Within r2SCAN meta-GGA, Ba5Mn6C2P6 in #139 is found to have a calculated Eg of 0.00 eV. Ca2AsCl in #166 was studied in HSE06 hybrid DFT, where its calculated Eg equals 2.13 eV. intermetallic CeCo11Os in #44 was studied in DFT (PBE), where its calculated Eg equals 0.00 eV. Within r2SCAN meta-GGA, Zr2N in P2/m is found to have a calculated Eg of 0.00 eV. Experiment gives Nd2O3 (P-3m1) a band gap of 4.7 eV. Within HSE06 hybrid DFT, Nd2O3 in R-3c (remark: 4f levels left out) is found to have a calculated Eg of 5.26 eV. AgSrI (silver strontium iodide) in #62 was studied in r2SCAN meta-GGA, where its calculated Eg equals 0.24 eV. Within HSE06 hybrid DFT, CsLuOF2 in #123 is found to have a calculated Eg of 5.25 eV. TiP2 (titanium diphosphide) in #189 was studied in r2SCAN meta-GGA, where its calculated Eg equals 0.00 eV. Within HSE06 hybrid DFT, Na2HfO3 (sodium hafnate) in #12 is found to have a calculated Eg of 6.26 eV. Within HSE06 hybrid DFT, KTlI2 (potassium thallium iodide) in #8 is found to have a calculated Eg of 3.44 eV. RbGeClF2 in #11 was studied in HSE06 hybrid DFT, where its calculated Eg equals 4.46 eV. Within HSEsol, Si2As2Se7 in #44 is found to have a calculated Eg of 2.29 eV.